{"compound": "amorphous SiO₂ with one OH group per six Si atoms (Si₃₆O₇₅H₆ model)", "system": "reaction Si-OH + H2S → Si-SH + H2O of one molecule with one Si-OH bond, one site selected for low TS energy, d(Si–O) = 1.61 Å, ∠Si–O–H = 125°, attacked Si with 4 O neighbors, leaving O with 1 H and 1 Si", "method": "PBE0-D3(BJ) on r2SCAN+rVV10 geometries", "remark": "the glass is a bond-switching model", "calculated gap of the cell at Γ (before the molecule comes) [eV]": 8.26, "calculated gap of the cell at Γ (with the molecule beside it, before it reacts) [eV]": 6.58, "calculated gap of the cell at Γ (in the product) [eV]": 6.52}
{"compound": "ZnSnO₃ (amorphous)", "system": "reaction Zn-O + HF → Zn-F + H-O of one molecule with one Zn-O bond, for one 2.07 Å Zn–O bond chosen for a low-energy transition state, attacked Zn bonded to 4 O, leaving O bonded to 3 Zn and 1 Sn at 97°, 111° and 125° to that bond", "method": "PBE0-D3(BJ) on r2SCAN+rVV10 geometries", "remark": "a learned potential made the glass", "calculated gap of the cell at Γ (before the molecule comes) [eV]": 3.16}
{"compound": "Si-rich a-SiN:H with 13 at.% H (Si₅₂N₅₆H₁₆ model)", "system": "reaction Si-Si + H2 → Si-H + H-Si of one molecule with one Si-Si bond, at one 2.37 Å bond picked as typical, with the attacked Si bonded to 2 N and 2 Si, and the leaving Si to 1 H, 2 N and 1 Si at angles of 100°, 114° and 119° to the bond", "method": "PBE0-D3(BJ) on r2SCAN+rVV10 geometries", "remark": "the glass is a bond-switching model", "calculated gap of the cell at Γ (before the molecule comes) [eV]": 4.08, "calculated gap of the cell at Γ (with the molecule beside it, before it reacts) [eV]": 4.07, "calculated gap of the cell at Γ (in the product) [eV]": 4.37}
{"compound": "amorphous La2Si2O7", "system": "reaction Si-O + HBr → Si-Br + H-O of one molecule with one Si-O bond, at one 1.7 Å bond picked for a low product, with the attacked Si bonded to 4 O, and the leaving O to 2 Si at an angle of 140° to the bond", "method": "PBE0-D3(BJ) on r2SCAN+rVV10 geometries", "remark": "a learned potential made the glass", "calculated gap of the cell at Γ (before the molecule comes) [eV]": 6.68}